HfTi3C2N2 (space group R3m), (11-20) surface, 6.1 Å film | HSE06 | computed band gap: 0.00 eV
orthorhombic Zn2MgCa5 (space group No. 69) | r2SCAN | density of states N(E) averaged over approximately E_F ± 0.4 eV: 0.892 states/eV per atom
rhombohedral In2Ni2Mg3 (space group No. 166), (10-11) surface, 11.5 Å thick | PBEsol (remark: doubtful: the cells may differ in a second way, such as a distortion that only some of them made, so their differences needn't come from the stated change) | γ_surf: 1.01 J/m^2
tetragonal RhMnHf2 (space group No. 123), (110) surface, 8.9 Å thick | HSE06 | density of states N(E) averaged over approximately E_F ± 0.2 eV: 0.322 states/eV per atom | spin polarization near E_F: -24.72 % | maximum atom-resolved spin moment: 3.837 μ_B
tetragonal InCuAg2S4 (space group No. 82), (100) surface, 5.6 Å thick | HSEsol (remark: doubtful: it includes the strain energy of another functional's geometry) | γ_surf: 0.21 J/m^2
orthorhombic CdKRbCsF5 (space group No. 44) | PBEsol | bulk modulus K: 36 GPa
tetragonal Ti4HfN5 (space group No. 139) | MACE-MPA-0 (machine-learned potential) | wavenumber of the lowest-lying optical phonon at the Brillouin zone centre (negative if imaginary): 99.39 cm⁻¹
tetragonal AuNb2 (space group No. 129) | MACE-MPA-0 (machine-learned potential) | average volume per atom: 18.0 Å3/atom
RuRh4 (space group I4/m), (001) surface, 5.7 Å film | HSE06 | electron work function: 4.88 eV
orthorhombic Al12CuCo (space group No. 65) | r2SCAN | density of states N(E) averaged over approximately E_F ± 0.4 eV: 0.363 states/eV per atom | ΔE_mix vs. I4/mmm CuAl6 and I4/mmm CoAl6: 7.833 meV per atom
monoclinic Sn6AuNi (space group No. 12), (110) surface, 9.9 Å thick | MACE-MPA-0 (machine-learned potential) | γ_surf: 0.47 J/m^2
monoclinic Bi2SrO4 (space group No. 12), Y on the Bi site (YBi) (site 2 of 2), substituted fraction x = 1/8 | rVV10 | computed widest DOS gap near the Fermi level E_F: 2.187 eV | computed E_LUMO − E_HOMO: 2.187 eV